Calculated properties

We ran r2SCAN ΔSCF on r2SCAN+rVV10 geometries on a surface Y atom (bonded to 4 O and 2 F; 1.0 Å below the surface's top heavy atom; one of 3 alike) of fluorinated bixbyite Y2O3(111), with 3.1 bridging F per nm² (remark: its lab check passed, but had no case like this; its calibration, in a metal, may not carry over; less sure for a transition metal in a compound) and found that its E_B(Y 3d5/2) (E_vac = 0, calibrated to one experimental line) is 161.66 eV.